Simulation summary

CdHg5Te6 [No. 5] by r2SCAN+D4 => theoretical energy gap 0.73 eV